[DFT (PBEsol)] Mg3SeTe2 (space group Cc) (remark: without LO-TO splitting): top optical phonon = 285 cm⁻¹
[DFT (r2SCAN)] monoclinic BaF5Ti (space group No. 15), neutral H interstitial, 42 atoms per supercell: net spin moment of the cell = 5 μB, largest spin moment on one atom = 0.752 μB
[OFR2] Mg9GaSn2 (space group P4/mmm), In substituting for Sn, 1 in 8 (remark: doubtful: it includes the strain energy of another functional's geometry): substitution energy = 0.22 eV
[DFT (LDA)] hexagonal Nb6Sn6Sr (space group No. 191), neutral Sn vacancy (site 1 of 3), 26-atom host supercell, chemical potentials taken from the elemental phases (remark: doubtful: it includes the strain energy of another functional's geometry): defect formation energy = 4.25 eV
[DFT (r2SCAN)] orthorhombic In2Mg5Rh (space group No. 38): energy of formation = -0.23 eV per atom
[DFT (r2SCAN)] tetragonal AlInNi2Pd2Ti2 (space group No. 115), Li-on-Pd substitution, substitution level 1/8: density of states within about 0.4 eV of the Fermi level = 0.699 states/eV per atom
[MVS] ZrCoZn (space group P-62m): density of states within about 0.2 eV of the Fermi level = 0.907 states/eV per atom
[PET-OMat-S (machine-learned potential)] tetragonal CdMg3Te4 (space group No. 115), I-on-Te substitution (next to 2 Cd and 2 Mg), substitution level 1/16: substitution energy = 0.41 eV